DFT results

- CsIBr6 [P-1, #2], initial structure: P1: DFT (LDA) (remark: doubtful: it includes the strain energy of another functional's geometry) relative total energy (P-1 phase taken as zero) 0.36 meV per atom
- Ag5Al4 [P63/mcm, #193]: SCAN+rVV10 (remark: doubtful: it includes the strain energy of another functional's geometry) relative total energy (P-1 phase taken as zero) 54.39 meV per atom
- CsHg [Pm-3m]: HISS+SOC (remark: doubtful) relative total energy (P-1 phase taken as zero) 79.61 meV per atom